{"formula": "Tl2Ga2SeTe3", "sg": "Fmm2", "case": "-1.5% uniaxial strain along [100]", "xc": "PBEsol", "length of lattice vector a [Å]": 6.560, "unit cell dimension b [Å]": 11.66, "c-axis length [Å]": 11.81, "calculated density [g/cc]": 7.428, "avg. NN distance r_NN [Å]": 2.733, "shortest center-to-vertex distance in the Tl coordination polyhedron [Å]": 3.280}
{"formula": "I₂Na₄Se₂Sr", "sg": "P4/mmm", "xc": "PBEsol", "remark": "without LO-TO splitting", "highest optical phonon frequency at Γ [cm⁻¹]": 256}
{"formula": "Heusler Co₂MnSb", "sg": "Fm3̄m", "xc": "PBE", "magnetization M [μB per atom]": 1.50}
{"formula": "CuF₄Sb", "sg": "Cmmm", "xc": "LAK", "remark": "doubtful: it includes the strain energy of another functional's geometry", "enthalpy of formation [eV per atom]": -2.02}
{"formula": "BaHfO₆SrTa", "sg": "F4̄3m", "xc": "MACE-MPA-0 (machine-learned potential)", "enthalpy of formation [eV per atom]": -3.25}
{"formula": "Cd₂S₆SeTeZn₆", "sg": "Pm", "case": "biaxially strained by +1% in the (100) plane", "xc": "LDA", "conduction-band effective mass [mₑ]": 0.11}
{"formula": "Co2NiCu2", "sg": "R3m", "case": "-1.5% biaxial strain in the (0001) plane", "xc": "PBEsol", "volume per atom [Å³/atom]": 10.5}
{"formula": "N₄Ta₂VZr", "sg": "Cmmm", "case": "at 3 GPa", "xc": "MACE-MPA-0 (machine-learned potential)", "volume per atom [Å³/atom]": 10.5}
{"formula": "GeNbSiZr", "sg": "Pmm2", "xc": "PET-OMAD-S (machine-learned potential)", "remark": "without LO-TO splitting", "highest optical phonon frequency at Γ [cm⁻¹]": 395}
{"formula": "Cd₃Zr", "sg": "Pm3̄m", "xc": "PBE", "remark": "without LO-TO splitting", "highest optical phonon frequency at Γ [cm⁻¹]": 161}
{"formula": "BaCaO₆Zr₂", "sg": "Pmm2", "xc": "MACE-MPA-0 (machine-learned potential)", "Hill-averaged shear modulus G_H [GPa]": 58.00, "polycrystalline Young's modulus (Hill) [GPa]": 151.3, "isotropic Poisson ratio (VRH)": 0.304, "longitudinal wave speed c_L in a polycrystal [km s⁻¹]": 6.423, "v_t (polycrystal) [km s⁻¹]": 3.406, "θ_D from elastic constants [K]": 458.1}
{"formula": "AlCoIrTa", "sg": "P4mm", "xc": "PBEsol", "θ_D from elastic constants [K]": 398.6}